Computed values

At the r²SCAN level, F on O's site next to Sr on La's site in hexagonal La2O3 (P-3m1) (charge 0, on the O site with 6 La at 2.73 Å, atom: Sr with 6 O at 2.40 to 2.85 Å and 1 F at 2.80 Å, part of the defect) shows a Bader charge of Sr (ground state) of 1.58 e.